compound & space group & method & result \\
\hline
Pt$_2$RuCr & P4/mmm, tetragonal & r²SCAN & interband imaginary permittivity ε″ at 0.5 eV 98; interband imaginary permittivity ε″ at 0.75 eV 64; interband imaginary permittivity ε″ at 1 eV 46; interband imaginary permittivity ε″ at 1.25 eV 42; interband imaginary permittivity ε″ at 1.5 eV 36; interband imaginary permittivity ε″ at 2 eV 31 \\
Cu$_4$Mg$_3$Ge$_4$ & Immm, orthorhombic & r²SCAN & interband imaginary permittivity ε″ at 0.5 eV 40; interband imaginary permittivity ε″ at 0.75 eV 37; interband imaginary permittivity ε″ at 1 eV 34; interband imaginary permittivity ε″ at 1.25 eV 27; interband imaginary permittivity ε″ at 1.5 eV 21; interband imaginary permittivity ε″ at 2 eV 19 \\
Al$_4$RuCa & Pmma, orthorhombic & r²SCAN & interband imaginary permittivity ε″ at 0.5 eV 38; interband imaginary permittivity ε″ at 0.75 eV 22; interband imaginary permittivity ε″ at 1 eV 18; interband imaginary permittivity ε″ at 1.25 eV 12; interband imaginary permittivity ε″ at 1.5 eV 13; interband imaginary permittivity ε″ at 2 eV 17 \\
GaZn$_2$Sr$_2$ & C2/c, monoclinic & r²SCAN & interband imaginary permittivity ε″ at 0.5 eV 70; interband imaginary permittivity ε″ at 0.75 eV 56; interband imaginary permittivity ε″ at 1 eV 45; interband imaginary permittivity ε″ at 1.25 eV 32; interband imaginary permittivity ε″ at 1.5 eV 25; interband imaginary permittivity ε″ at 2 eV 14 \\
AlGa$_4$Cu & I4/mcm, tetragonal & r²SCAN & interband imaginary permittivity ε″ at 3 eV 12; interband imaginary permittivity ε″ at 5 eV 3.6 \\
MgPd14Ga & P4/mmm & r²SCAN & interband imaginary permittivity ε″ at 3 eV 10; interband imaginary permittivity ε″ at 5 eV 5.4 \\
Ir$_9$V$_2$Ti & P4/mmm, tetragonal & r²SCAN & interband imaginary permittivity ε″ at 3 eV 34; interband imaginary permittivity ε″ at 5 eV 9.6 \\
La2Zn17 & R-3m & r²SCAN & interband imaginary permittivity ε″ at 0.5 eV 81; interband imaginary permittivity ε″ at 0.75 eV 60; interband imaginary permittivity ε″ at 1 eV 46; interband imaginary permittivity ε″ at 1.25 eV 40; interband imaginary permittivity ε″ at 1.5 eV 39; interband imaginary permittivity ε″ at 2 eV 37 \\
Ga$_2$Ru$_2$LaB & P4/mmm, tetragonal & r²SCAN & interband imaginary permittivity ε″ at 3 eV 13; interband imaginary permittivity ε″ at 5 eV 10 \\
WYN$_2$ & Pnma, orthorhombic & r²SCAN & interband imaginary permittivity ε″ at 3 eV 11; interband imaginary permittivity ε″ at 5 eV 6.6 \\
In$_{12}$PdY$_4$ & Im$\bar{3}$m, cubic & r²SCAN & interband imaginary permittivity ε″ at 3 eV 12; interband imaginary permittivity ε″ at 5 eV 6.9 \\
ordered ScIrGa$_{0.5}$Al$_{1.5}$ & Cm, monoclinic & r²SCAN & interband imaginary permittivity ε″ at 3 eV 13; interband imaginary permittivity ε″ at 5 eV 7.8 \\